{"formula": "clean (110) surface of tantalum", "case": "surface Ta atom (bonded to 2 H and 10 Ta, and to C of the adsorbate; 0.1 Å above the adsorbate-free surface's top heavy atom) beside reacted GaEt3 (split into C2H5Ga (on Ta), C2H5 (on Ta), C2H4 (on Ta) and H (on Ta)), θ = 0.81 nm⁻²", "xc": "r2SCAN ΔSCF on r2SCAN+rVV10 geometries", "remark": "its lab check passed, but had no case like this; other products may be lower", "binding energy of the Ta 4f7/2 photoemission line (zero at the Fermi level, calibrated using one measured line) [eV]": 22.14, "Ta 4f7/2 chemical shift referenced to the substrate's own Ta 4f7/2 line [eV]": 0.57, "Ta 4f7/2 initial-state shift vs. the substrate line [eV]": 0.58, "final-state relaxation term in BE(Ta 4f7/2) − BE(substrate Ta 4f7/2) [eV]": -0.01}